Formula  Symmetry  Functional  Theoretical density [g/cm^3]  Energy above the convex hull of competing phases [meV/atom]  Total DOS at the Fermi energy [per eV per atom]
Fe3AlSi2  P4/mmm  PBEsol  6.58  3  0.64